r2SCAN meta-GGA gives interstitial S in Ta [P42/mnm] (most stable site, S next to 7 Ta) an energy quantum of the softest of the three localised sulfur vibrations with the host held fixed of 36 meV, an intermediate ħω of the three localized S modes in a rigid host lattice of 37 meV and a ħω_max of the three S modes (fixed host) of 70 meV.